Computed values

wurtzite beryllium sulfide, at 20 GPa
functional: HSE06@PBE
calculated smallest direct gap: 6.289 eV

MoReS4 (space group P-6m2)
functional: r²SCAN
remark: doubtful: it includes the strain energy of another functional's geometry
energy of formation: -0.6 eV/atom